Calculated properties

Compound; Space group; Functional; Result
TaWSSe3; P3m1; HSE06+D3(BJ); "elastic constant C33 91.36 GPa; elastic constant C44 21.79 GPa; Poisson's ratio (Hill average) 0.226"
Mg6AuAg; I4/mmm; PBEsol; "elastic constant C33 47.63 GPa; elastic constant C44 52.21 GPa; Poisson's ratio (Hill average) 0.309; longitudinal speed of sound in a polycrystal 4.082 km/s; transverse speed of sound in a polycrystal 2.145 km/s; elastic Debye temperature 264.6 K"
Li2TiF6; P-31m; PBEsol; "elastic constant C33 131.2 GPa; elastic constant C44 45.87 GPa; Poisson's ratio (Hill average) 0.236; longitudinal speed of sound in a polycrystal 6.080 km/s; transverse speed of sound in a polycrystal 3.576 km/s; elastic Debye temperature 545.3 K"
Hf3CN2; I4/mmm; PBEsol; "elastic constant C33 594.3 GPa; elastic constant C44 168.6 GPa; Poisson's ratio (Hill average) 0.215; longitudinal speed of sound in a polycrystal 6.284 km/s; transverse speed of sound in a polycrystal 3.787 km/s; elastic Debye temperature 550.3 K"
RbTlO2; R3m; PBEsol; "elastic constant C33 152.1 GPa; elastic constant C44 18.05 GPa; Poisson's ratio (Hill average) 0.345; longitudinal speed of sound in a polycrystal 3.769 km/s; transverse speed of sound in a polycrystal 1.833 km/s; elastic Debye temperature 239.7 K"
SrZn2As2; P-3m1; PBEsol; "elastic constant C33 108.0 GPa; elastic constant C44 21.07 GPa; Poisson's ratio (Hill average) 0.277; longitudinal speed of sound in a polycrystal 4.310 km/s; transverse speed of sound in a polycrystal 2.395 km/s; elastic Debye temperature 283.9 K"
La2Sc2Si2N; I4/mmm; PBEsol; "elastic constant C33 152.9 GPa; elastic constant C44 33.26 GPa; Poisson's ratio (Hill average) 0.247; longitudinal speed of sound in a polycrystal 5.610 km/s; transverse speed of sound in a polycrystal 3.249 km/s; elastic Debye temperature 388.3 K"
Sc4C2SSe; P-6m2; PBEsol; "elastic constant C33 264.2 GPa; elastic constant C44 96.52 GPa; Poisson's ratio (Hill average) 0.212; longitudinal speed of sound in a polycrystal 7.705 km/s; transverse speed of sound in a polycrystal 4.655 km/s; elastic Debye temperature 616.5 K"
Mo2Pt2Se7Te; P3m1; rVV10; "elastic constant C33 36.84 GPa; elastic constant C44 13.24 GPa; Poisson's ratio (Hill average) 0.295"
Y4P3Se; I4/mmm; PBEsol; "elastic constant C33 224.6 GPa; elastic constant C44 45.27 GPa; Poisson's ratio (Hill average) 0.223; longitudinal speed of sound in a polycrystal 5.980 km/s; transverse speed of sound in a polycrystal 3.573 km/s; elastic Debye temperature 418.7 K"
Au2CuVTe4; P-42m; HISS; "elastic constant C33 47.21 GPa; elastic constant C44 14.98 GPa; highest zone-centre vibration of the computed cell 285.2 cm⁻¹; Poisson's ratio (Hill average) 0.271; longitudinal speed of sound in a polycrystal 2.624 km/s; transverse speed of sound in a polycrystal 1.472 km/s"
SrCaIr2Si2; P4mm; HSE06; "elastic constant C33 29.97 GPa; elastic constant C44 36.87 GPa; Poisson's ratio (Hill average) 0.154; longitudinal speed of sound in a polycrystal 3.968 km/s; transverse speed of sound in a polycrystal 2.537 km/s; elastic Debye temperature 295.9 K"
Mg4Pd2GaAl; P-6m2; PBEsol; "elastic constant C33 115.0 GPa; elastic constant C44 45.98 GPa; Poisson's ratio (Hill average) 0.273; longitudinal speed of sound in a polycrystal 5.405 km/s; transverse speed of sound in a polycrystal 3.022 km/s; elastic Debye temperature 383.7 K"
SrGa2S4; I422; PBEsol; "elastic constant C33 116.7 GPa; elastic constant C44 23.03 GPa; highest zone-centre vibration of the computed cell 392.7 cm⁻¹; Poisson's ratio (Hill average) 0.243; longitudinal speed of sound in a polycrystal 4.381 km/s; transverse speed of sound in a polycrystal 2.554 km/s"
Zn6S3Se2Te; R3m; PBEsol; "elastic constant C33 126.9 GPa; elastic constant C44 25.16 GPa; Poisson's ratio (Hill average) 0.306; longitudinal speed of sound in a polycrystal 4.645 km/s; transverse speed of sound in a polycrystal 2.458 km/s; elastic Debye temperature 293.6 K"
Ti3HfIn2; P4/mmm; PBEsol; "elastic constant C33 146.9 GPa; elastic constant C44 87.55 GPa; Drude plasma energy (mean over directions) 3.648 eV; Drude plasma energy (in the basal plane) 4.109 eV; resistivity times mean free path, ρλ (mean over directions) 12.47 10⁻¹⁶ Ω m²; resistivity times mean free path, ρλ (in the basal plane) 9.648 10⁻¹⁶ Ω m²"
CaZnBi; I4/mmm; HSE06; "elastic constant C33 80.47 GPa; elastic constant C44 3.78 GPa; Poisson's ratio (Hill average) 0.350"
BaMg4Ga2Sn; P4/mmm; PBEsol; "elastic constant C33 73.80 GPa; elastic constant C44 34.05 GPa; Poisson's ratio (Hill average) 0.221; longitudinal speed of sound in a polycrystal 4.449 km/s; transverse speed of sound in a polycrystal 2.662 km/s; elastic Debye temperature 299.1 K"
BaAgBr6; R-3m; r²SCAN; "elastic constant C33 55.12 GPa; elastic constant C44 10.09 GPa; Poisson's ratio (Hill average) 0.374; longitudinal speed of sound in a polycrystal 2.482 km/s; transverse speed of sound in a polycrystal 1.112 km/s; elastic Debye temperature 118.0 K"
AgCuGa2O4; P-6m2; PBEsol+U; "elastic constant C33 453.6 GPa; elastic constant C44 18.60 GPa; Poisson's ratio (Hill average) 0.352"
Cu2NbAs2; P-3m1; HSE06; "elastic constant C33 178.0 GPa; elastic constant C44 61.33 GPa; Poisson's ratio (Hill average) 0.350; longitudinal speed of sound in a polycrystal 4.956 km/s; transverse speed of sound in a polycrystal 2.379 km/s; elastic Debye temperature 314.3 K"
SrAu3Zn2; P6/mmm; PBEsol; "elastic constant C33 149.4 GPa; elastic constant C44 37.17 GPa; Drude plasma energy (mean over directions) 6.790 eV; Drude plasma energy (in the basal plane) 5.611 eV; Drude plasma energy (along c) 8.681 eV; resistivity times mean free path, ρλ (mean over directions) 10.89 10⁻¹⁶ Ω m²"
TaMo3S4Se4; P3m1; rVV10; "elastic constant C33 57.75 GPa; elastic constant C44 11.85 GPa; Poisson's ratio (Hill average) 0.261"
Ba2HFI2; P-4m2; PBEsol; "elastic constant C33 36.89 GPa; elastic constant C44 20.34 GPa; Poisson's ratio (Hill average) 0.270; longitudinal speed of sound in a polycrystal 3.183 km/s; transverse speed of sound in a polycrystal 1.787 km/s; elastic Debye temperature 196.2 K"
CoNi2AgAl4; P4/mmm; PBEsol; "elastic constant C33 176.6 GPa; elastic constant C44 104.8 GPa; Poisson's ratio (Hill average) 0.333; longitudinal speed of sound in a polycrystal 6.080 km/s; transverse speed of sound in a polycrystal 3.042 km/s; elastic Debye temperature 436.2 K"
YHf2Al6; P6/mmm; PBEsol; "elastic constant C33 160.4 GPa; elastic constant C44 87.62 GPa; Poisson's ratio (Hill average) 0.216; longitudinal speed of sound in a polycrystal 5.714 km/s; transverse speed of sound in a polycrystal 3.437 km/s; elastic Debye temperature 430.5 K"
TiCoSi; P4/nmm; HSE06; "elastic constant C33 378.2 GPa; elastic constant C44 97.26 GPa; Poisson's ratio (Hill average) 0.268; longitudinal speed of sound in a polycrystal 7.605 km/s; transverse speed of sound in a polycrystal 4.280 km/s; elastic Debye temperature 603.5 K"
WTaAl10; P312; PBEsol; "elastic constant C33 267.4 GPa; elastic constant C44 99.78 GPa; Poisson's ratio (Hill average) 0.200; longitudinal speed of sound in a polycrystal 6.648 km/s; transverse speed of sound in a polycrystal 4.072 km/s; elastic Debye temperature 536.4 K"
Ba3PbZr2O9; P-3m1; PBEsol; "elastic constant C33 249.5 GPa; elastic constant C44 90.69 GPa; Poisson's ratio (Hill average) 0.262; longitudinal speed of sound in a polycrystal 6.098 km/s; transverse speed of sound in a polycrystal 3.463 km/s; elastic Debye temperature 465.8 K"
Sc3WRu4; P4/mmm; PBEsol; "elastic constant C33 305.8 GPa; elastic constant C44 77.38 GPa; Poisson's ratio (Hill average) 0.301; longitudinal speed of sound in a polycrystal 5.533 km/s; transverse speed of sound in a polycrystal 2.954 km/s; elastic Debye temperature 393.6 K"
BaIn2H2; P-3m1; PBEsol; "elastic constant C33 42.98 GPa; elastic constant C44 34.16 GPa; Poisson's ratio (Hill average) 0.169; longitudinal speed of sound in a polycrystal 3.642 km/s; transverse speed of sound in a polycrystal 2.298 km/s; elastic Debye temperature 276.9 K"
SrTaO3; P4/mbm; LDA; "elastic constant C33 455.8 GPa; elastic constant C44 62.18 GPa; Poisson's ratio (Hill average) 0.302; longitudinal speed of sound in a polycrystal 6.174 km/s; transverse speed of sound in a polycrystal 3.291 km/s; elastic Debye temperature 470.9 K"